| Crystal | Space group | Case | Method | Remark | Result |
|---|---|---|---|---|---|
| molybdenum disilicide | I4/mmm | Re on the Si site, chemical potentials bounded by the elemental phases or spontaneous vacancy formation, competing compounds not considered | optB86b-vdW on r²SCAN geometries | not checked against measurements; may not be converged with the cell's size | heat of solution of bulk rhenium at the Mo-rich limit 3.28 eV; heat of solution of bulk rhenium at the Si-rich limit 3.97 eV |
| Ga3AlP4 | P-43m | Ti on the Ga site, ordered alloy | HSE06 | this method missed its lab check on levels | zero-phonon transition energy for electron capture by the q = +1 defect 1.63 eV; relaxation energy for electron capture in charge state +1 0.17 eV; average phonon energy ⟨ħω⟩ for electron trapping at a defect of charge +1 42 meV; lower bound on the HR factor for electron capture at charge +1 4.1; classical activation energy for non-radiative electron capture by a centre of charge +1 3.12 eV; peak emission energy Eem for electron capture at charge +1 (if radiative) 1.46 eV |
| Q³ α-cristobalite SiO2(101) surface (4.9 SiOH nm⁻²) | - | band of the skeletal bend at O bonded to C and Hf (mixed with the skeletal bend at Hf bonded to five O; rock of CH3 bonded to C; 2 modes per cell) at the reacting site after the step O-H* + Hf(OEt)4 → O-Hf(OEt)3* + EtOH, simulation cell of 1.6 nm² | PBEsol | not checked against measurements; the product may have lower forms; rough, from few k-points | sum of the two in-plane components of the infrared intensity per cell 29 km/mol |
| amorphous phase of In-Ga-Zn-O with 1:3:2 cation stoichiometry | - | O atom (bonded to 3 Ga; 2.63 Å from the defect) at an O vacancy holding one H (charge -1; as H on metal; the missing O was bonded to 2 Ga and 1 Zn; nearest metals Ga at 1.6 Å, Zn at 1.7 Å, Ga at 1.9 Å, Ga at 2.9 Å and Zn at 3.4 Å) | r²SCAN | such values missed their lab check; a learned potential made the glass; it may ionize in a larger cell; metals trap two of the electrons, and in HSE06 such forms are almost never as stable as charge +1 | C_Q(¹⁷O) 5.22 MHz; quadrupolar asymmetry 0.10 |